We ran r2SCAN meta-GGA on Mg₂Ru₁₂P₇ in P6̄ and found that its ⟨q_Bader⟩(Mg) is 1.61 e, its ⟨q_Bader⟩(Ru) is -0.11 e and its ⟨q_Bader⟩(P) is -0.27 e.

We ran r2SCAN meta-GGA on Sc₄Co₃Cu in P4/mmm and found that its ⟨q_Bader⟩(Sc) is 1.44 e, its ⟨q_Bader⟩(Co) is -1.48 e and its ⟨q_Bader⟩(Cu) is -1.32 e.